First-principles data

Within ωB97M-V//ωB97X-D3(BJ), CF2CN⁻ formation through loss of neutral CF3 in DEA to gaseous C2F5CN (parent molecule: pentafluoropropionitrile) (remark: not checked against measurements) is found to have a thermochemical reaction threshold ΔE(0 K) of 1.75 eV.

Within PBEsol ΔSCF on HSE06 geometries, an N atom (bonded to 1 H at 1.05 Å and 3 Si at 1.84 to 1.89 Å; bonded to the added H; 0.1 Å into the amorphous Si4O5N2 from the interface) at interstitial H (charge +1; at the interface) in a stack of Si4O5N2 on (001)-oriented Si (remark: atoms' shifts narrowly missed their lab check; one small model of the interface) is found to have a N 1s core-level shift relative to the same atom in the defect-free structure of 2.16 eV, an initial-state contribution to the N 1s core-level shift relative to the same atom without the defect of 2.05 eV and a N 1s chemical shift due to final-state effects, relative to the same atom in the defect-free system of 0.11 eV.

Within DD-r²SCAN, a hydrogen–arsenic defect pair (H_i–As_Si) in quartz (silicon(IV) oxide) (space group P3_221) (spin state with total moment 1 μB for defect charge -1 and 0 μB for defect charge -2, metastable form of the defect at charge -1) (remark: one charge is never the lowest (negative U); the pair isn't bound at some charges; such values missed their lab check) is found to have a structural relaxation energy of the q = -1 state from the atomic positions of the q = -2 state of 2.19 eV and a structural relaxation energy of the q = -2 state from the atomic positions of the q = -1 state of 2.16 eV.

N in place of one Al atom 4.2 Å below the Al/Ru-terminated RuAl(110) surface (N relaxes off the site) was studied in rev-vdW-DF2 (remark: this method missed its lab check on pure metals), where its reaction energy of N-for-Al substitution by NH3 gas, with 3/2 H2(g) and solid Al as by-products equals 4.42 eV.

Within r²SCAN + T-matrix and Boltzmann transport, chromium substituting for gallium (Cr_Ga) in ZnInGaO4 (IGZO) (space group R3m) (ordered structure, charge state +1, 2 unpaired electrons, free-carrier scattering neglected, defect concentration 1 × 10²⁰ cm⁻³) (remark: this method missed its lab check on dopants that give free carriers; the defect's scattering is probably a little low; leaves out scattering by the defect's spin or reorientation; the real, disordered material conducts heat much less well) is found to have a mean defect scattering rate of 0.5 THz phonons of 0.0050 ns⁻¹, a mean defect scattering rate of 1 THz phonons of 0.064 ns⁻¹, a mean defect scattering rate of 1.5 THz phonons of 0.29 ns⁻¹, a mean defect scattering rate of 2 THz phonons of 1.1 ns⁻¹, a mean defect scattering rate of 3 THz phonons of 18 ns⁻¹ and a mean defect scattering rate of 4 THz phonons of 10 ns⁻¹.

Within ωB97M-V//r²SCAN+rVV10, the reaction O-[C4H12NSi]* + Hf(MeCp)2Me2 → O-Hf(MeCp)2Me* + [C4H12NSi]Me (Hf(MeCp)2Me2 = dimethylbis(methylcyclopentadienyl)hafnium) at a full inhibitor layer of bis(dimethylamino)dimethylsilane (bound by SiMe2(NMe2)2 + H* → SiC4H12N* + C2H7N; 1.7 per nm²) on OH-terminated amorphous HfO2 (6.7 OH nm⁻²) (A = 1.19 nm² per cell) (remark: not checked against measurements; crowded by its periodic images; from a constrained structure, not a true saddle; one patch of a glass that a learned potential made; other bonds change too) is found to have a barrier height measured from the adsorbed state of 3.76 eV.

a shorted parallel-plate capacitor made of (0001)-oriented WZ AlN and (111)-oriented, silicon-terminated NiSi2 electrodes (8 cation layers in the film, NiSi2 (CaF2 prototype) strained to the film's in-plane lattice, sharp-interface monodomain model) was studied in r²SCAN+rVV10 (remark: this method missed its lab check; the electrode is strained by up to 5.8%; an electrode reconstructed; includes any change in the interface's bonding), where its change in electron barrier height on polarisation reversal (pointing away from the electrode minus towards it) equals -1.02 eV, its ferroelectric modulation of the electron barrier height after scaling to a thick film (polarisation away from minus towards the electrode) equals -0.98 eV and its screening length λ_eff equals -0.032 Å.

A surface Ru atom (bonded to 2 H and 9 Ru; level with the adsorbate-free surface's top heavy atom; one of 3 alike) beside reacted SiMe2(NMe2)2 (turned into C6H19N2Si (with H from the slab, with no bond to the surface)) on Ru(0001) surface with a monolayer of hydrogen adsorbed at fcc hollow sites (coverage = 0.99/nm2) was studied in RPBE ΔSCF on r²SCAN+rVV10 geometries (remark: its lab check passed, but had no case like this; other products may be lower), where its Ru 3d5/2 binding energy (referenced to the Fermi level, calibrated to one measured line) equals 279.73 eV and its ΔBE(Ru 3d5/2) vs. the substrate peak equals -0.27 eV.

Within r²SCAN-D4//ωB97X-D3(BJ), the product complex of the gas-phase reaction Zr(N(CH3)2)4 + cyclo[NHSiH2NHSiH2] → Zr(cyclo[NSiH2NHSiH2])(N(CH3)2)3 + HN(CH3)2 (singlet; second reactant: a molecular model of a silazane ring of two Si; surface modeled: silicon nitride) (remark: not checked against measurements; a structure keeps a stray imaginary mode) is found to have a H_rel (298 K, separated reactants as zero) of -88.0 kJ mol⁻¹.

Within PBE0-D3(BJ)//ωB97X-D3(BJ), the gas-phase DEA reaction e⁻ + TaH → Ta + H⁻ (remark: not checked against measurements; a ground state's spin is unsure; an atom's spin-orbit lowering may be too small) is found to have a thermochemical reaction threshold ΔE(0 K) of 1.73 eV.

dimethylamine (DMA) on clean Pt(111) (not dissociated, surface concentration 0.94E14 cm-2) was studied in r²SCAN+rVV10, where its shortest adsorbate–surface N–Pt distance equals 2.13 Å and its largest C-N bond length change upon adsorption equals 0.026 Å.

Within rev-vdW-DF2, the reaction NHN* → NH* + N* on Ir(111) (remark: not checked against measurements) is found to have a surface reaction energy ΔE, each adsorbate in its own cell of -1.25 eV.

Within LAK on r²SCAN geometries, an O atom (bonded to 2 In and 1 Ga; 3.30 Å from the defect) at an O vacancy (charge +2; the missing O was bonded to 1 In and 2 Ga; nearest metals In at 1.8 Å, Ga at 2.1 Å, Ga at 2.9 Å, Zn at 3.2 Å and Ga at 3.3 Å) in a-InGaZnO (In:Ga:Zn = 1:2:1) (remark: such values missed their lab check; a learned potential made the glass) is found to have a ¹⁷O C_Q of 5.13 MHz.

Within RPBE//rev-vdW-DF2, the splitting of SiFCH3* into CH3* and SiF* on the tetragonal WSi2(112) surface with silicon as the outermost layer is found to have an activation energy (E_a) relative to the adsorbed reactant state of 1.28 eV.

gaseous CoCl(OH)⁺ (cation of: chloro(hydroxo)cobalt) was studied in ωB97M-V//ωB97X-D3(BJ), where its spin multiplicity of the lowest electronic state equals 5.

A carbon–gallium defect pair (C_i–Ga_Si) in diamond cubic elemental silicon (charge 0, spin 1/2, about C2v symmetry, nucleus: Si with 4 Si at 2.36 to 2.37 Å, 4.95 Å from the atom with the most spin, mean of 4 alike) was studied in PBEsol on HSE06 geometries (remark: the isotropic part lacks core polarization), where its ²⁹Si isotropic hf coupling (A_xx + A_yy + A_zz)/3 equals -7.44 MHz and its anisotropic ²⁹Si hyperfine constant b (A∥ = a + 2b) equals -0.37 MHz.